First-principles data

Q: What does hybrid DFT (HSE06) give for L21 MnFe2Ga (space group Fm-3m) (remark: not the ground state; doubtful)?
A: The E_f is 0.16 eV per atom.

Task: estimate the MS-B86bl result for In3P2As (space group P-3m1, no. 164) (remark: doubtful: it includes the strain energy of another functional's geometry).
Answer: E_f 0.03 eV per atom

Q: What does hybrid DFT (HSE06) give for Zn3IrSn8 (space group Pm-3m, no. 221)?
A: The E_f is 0.04 eV per atom.

Task: estimate the DFT (LDA) result for Ta4AuC2P (space group P-6m2, no. 187).
Answer: E_f -0.69 eV per atom

Task: estimate the WC result for Zn4AsPN6 (space group Cm, no. 8) (remark: doubtful: it includes the strain energy of another functional's geometry).
Answer: E_f -0.23 eV per atom

Q: What does rVV10 give for TaVB4 (space group P6/mmm)?
A: The E_f is -0.62 eV per atom.

Q: What does RPA@r²SCAN give for ZnAg3 (space group Pm-3m)?
A: The E_f is -0.04 eV per atom.

Task: estimate the AM05 result for SnPtO4 (space group P2/m, no. 10).
Answer: E_f -1.09 eV per atom

Task: estimate the rev-vdW-DF2 result for SrAgI6 (space group P-1) (remark: doubtful: it includes the strain energy of another functional's geometry).
Answer: E_f -0.96 eV per atom

Q: What does LAK give for LiHfPtAl (space group F-43m, no. 216)?
A: The E_f is -0.96 eV per atom.

Task: estimate the DFT (r2SCAN) result for Ga5P2AsSb2 (space group I-4m2).
Answer: E_f -0.34 eV per atom

Q: What does SCAN give for ZrPS (space group P4/nmm, no. 129) (remark: doubtful: it includes the strain energy of another functional's geometry)?
A: The E_f is -1.44 eV per atom.